Computed values

According to r²SCAN, Ca$_{2}$AgSn (P4/mmm) has a 450 nm reflectance of 48 %, a 550 nm reflectance of 48 %, a 633 nm reflectance of 55 % and a 650 nm reflectance of 57 %.